First-principles data

Crystal	Case	Theory	Remark	Result
InGaZnO₄ (amorphous, low density, 5.53 g/cm³)	Ga atom (bonded to 4 O at 1.78 to 1.92 Å), quenched sample no. 4, free of defects	LAK on r²SCAN geometries	such values missed their lab check; a learned potential made the glass	⁷¹Ga NMR quadrupolar coupling parameter C_Q -26.7 MHz
SiO₂(101) (α-cristobalite, 4.9 single silanols/nm²)	band of the twist of SiH2 bonded to two O (one mode per cell) at the reacting site after the step O-SiH3* + H2O → O-SiH2(OH)* + H2 (earlier: SiH3(NiPr2) binds at O-H and loses NiPr2 as HNiPr2), in-plane cell area of 1.6 nm²	PBEsol	not checked against measurements; the product may have lower forms; rough, from few k-points	I_IR per cell (in-plane, x + y) 27 km/mol